{"compound": "isolated slab with 6 metal-atom layers built from bulk non-polar Pbcn ZrO₂ in the (010) orientation", "system": "H₂O adsorbed on both surfaces at 2 per 26 Å² each, indexed to lattice parameters 5.0, 5.6 and 5.2 Å", "method": "r²SCAN+rVV10", "remark": "not checked against measurements; the Pbcn crystal isn't quite a minimum; it may have no barrier to the lower form; only metastable", "surface stress fxx (x along the 5.03 Å cell edge, tensile > 0) [N/m]": 1.88, "surface stress f⊥ (perpendicular to the 5.03 Å cell edge, positive for tension) [N/m]": -1.29, "abs. shear surface stress (along the 5.03 Å cell axis) [N/m]": 0.10}